Computed values

Ta2Eu2O7Cl2 (C2/m) | DFT (r2SCAN) | minimum tantalum–oxygen bond distance d_min 1.91 angstrom | minimum europium–oxygen bond distance d_min 2.35 angstrom | minimum europium–chlorine bond distance d_min 2.84 angstrom
C20H14F4N4O2 (P-1) | r²SCAN+rVV10 shifted to the HSE06 gap | real part of the refractive index at 589 nm with the electric field 14° off the b axis 1.63 | refractive index at 589 nm at 32° to the c axis 1.85 | n(589 nm) at 42° from the a axis 1.93